| Formula | Symmetry | Functional | Result |
|---|---|---|---|
| CuAuZn₆ | P1̄, #2 | r²SCAN | formation energy per atom -0.08 eV/atom |
| Sc3Al2Ge4 | C2/m | r²SCAN | absorptive part of the interband relative permittivity at 0.5 eV 50; absorptive part of the interband relative permittivity at 0.75 eV 31; absorptive part of the interband relative permittivity at 1 eV 23; absorptive part of the interband relative permittivity at 1.25 eV 24; absorptive part of the interband relative permittivity at 1.5 eV 24; absorptive part of the interband relative permittivity at 2 eV 25 |